Computed values

## CsLi$_2$TeBr (I4mm)
PET-OMAD-S (machine-learned potential) results
incompressibility: 14 GPa

## RaAuOF (P4/nmm)
r2SCAN results
mass per unit volume: 10.33 g/cm³
average nearest-neighbor distance: 2.646 angstrom
length of lattice vector a: 3.935 angstrom
lattice parameter c: 9.511 angstrom
average nearest-neighbor distance at the 4-coordinate O site: 2.633 angstrom

## ZrTiPbN$_2$ (Cmcm), on the lattice of ZrTiPbO2
HSE06 results
calculated band gap E$_g$: 0.0 eV

## YLuB$_2$ (P$\bar{1}$)
LDA results
remark: doubtful: it includes the strain energy of another functional's geometry
enthalpy of mixing ΔH$_{mix}$ from the Cmcm end members YB and LuB: 5.621 meV atom⁻¹

## Ga$_3$BP$_4$ (P$\bar{4}$m2)
GFN1-xTB (tight binding) results
incompressibility: 84 GPa

## CdZn$_3$SeTe$_3$ (Amm2)
M08-HX results
calculated band gap E$_g$: 4.2 eV

## BaSr$_2$S$_3$ (P$\bar{3}$m1)
PBE0 results
calculated minimum vertical band gap: 4.337 eV

## Ti2WIn (P4/mmm)
PBEsol results
lowest ω$_{opt}$(Γ) (< 0 if imaginary): 122.8 cm^-1
phonon-limited in-plane resistivity ρ$_{ab}$ at 300 K: 30.80 μΩ cm
phonon-induced electrical resistivity in the c direction at 300 K: 37.66 μΩ cm
electron-phonon coupling constant λ: 0.429
300 K electron mean free path: 4.837 nm

## ScZrIn (I4mm)
PBEsol results
orientation-averaged ρλ product: 15.58 10⁻¹⁶ Ω m²
bulk resistivity × MFP, basal plane: 12.48 10⁻¹⁶ Ω m²
c-axis resistivity–mean free path product: 30.91 10⁻¹⁶ Ω m²
Poisson's ratio (Voigt–Reuss–Hill average): 0.293
longitudinal sound speed in the polycrystalline material: 4.743 km s⁻¹
polycrystalline transverse sound velocity: 2.568 km s⁻¹

## Sc$_3$OsRuAu (I4/mmm)
PBEsol results
atomic volume: 17 A^3/atom

## Mg$_2$Hf$_2$As$_3$P (Pm)
PET-OMat-S (machine-learned potential) results
isotropic shear modulus μ (Hill approximation): 45.86 GPa
E$_{VRH}$: 115.8 GPa
Γ-point frequency of the computational cell's topmost phonon branch: 264.5 cm^-1
enthalpy of mixing ΔH$_{mix}$ from the R$\bar{3}$m end members MgHfAs$_2$ and MgHfP$_2$: 3.794 meV atom⁻¹
Poisson's ratio (Voigt–Reuss–Hill average): 0.262
longitudinal sound speed in the polycrystalline material: 4.592 km s⁻¹

## MgHf$_2$In$_3$ (P2/m)
PBEsol results
calculated band gap E$_g$: 0.0 eV

## Ca$_2$SrBr$_6$ (P$\bar{6}$2m)
WC results
atomic volume: 27 A^3/atom

## ordered Ge$_{0.5}$Si$_{0.5}$O$_2$ (Cmmm)
N12 results
E$_f$: -2.2 eV per atom

## TaAl$_5$ (Amm2)
PBEsol results
atomic volume: 16 A^3/atom

## gamma'-MoC (P6$_3$/mmc)
SCAN+rVV10 results
density of states N(E) averaged over approximately E$_F$ ± 0.2 eV: 0.323 states/eV per atom